Crystal; Symmetry; Functional; Remark; Energy relative to the octahedral (1T) structure [meV/atom]
SnS2; R-3m; HSE06+D3(BJ); doubtful: it includes the strain energy of another functional's geometry; 0.59